With r2SCAN meta-GGA, we obtain for neutral interstitial Co in CoAl2 [#123] (cell size N_atoms = 24) a density of states N(E) averaged over approximately EF ± 0.4 eV of 0.400 states/eV per atom. With DFT (PBEsol), we obtain for Sc4FeCu3 [Pmmm] a density of states N(E) averaged over approximately EF ± 0.4 eV of 0.781 states/eV per atom. Calculations on CrB-type YSi [Cmcm] with r²SCAN+SOC yield a density of states N(E) averaged over approximately EF ± 0.4 eV of 0.490 states/eV per atom. Calculations on a neutral Al antisite on the Pt site in Ru2Pt2NiAl5 [#123] (cell size N_atoms = 40) with DFT (PBEsol) yield a density of states N(E) averaged over approximately EF ± 0.4 eV of 0.397 states/eV per atom. Calculations on a neutral H interstitial in Y2Pt5Cu5 [Pmmm] (24-atom cell) with mBEEF yield a density of states N(E) averaged over approximately EF ± 0.4 eV of 0.371 states/eV per atom. Calculations on substitutional Cl on the P site (6-fold site) in LaCo5P3 [#63] (1-in-12 replacement) with DFT (PBEsol) yield a density of states N(E) averaged over approximately EF ± 0.4 eV of 0.730 states/eV per atom. Calculations on substitutional Bi on the Sn site (site 4 of 6) in ordered Sn0.5Ge0.25Si0.25 [#6] (1-in-12 replacement) with DFT (PBEsol) yield a density of states N(E) averaged over approximately EF ± 0.4 eV of 0.178 states/eV per atom. Calculations on substitutional Hf on the vanadium site in V2NbMoS8 [#44] (1-in-4 replacement) with HSE06+D3(BJ) (remark: doubtful: the cells may be in different spin or electronic states, so their differences needn't come from the stated change) yield a density of states N(E) averaged over approximately EF ± 0.4 eV of 0.174 states/eV per atom and a spin polarization around the Fermi energy of 27.51 %.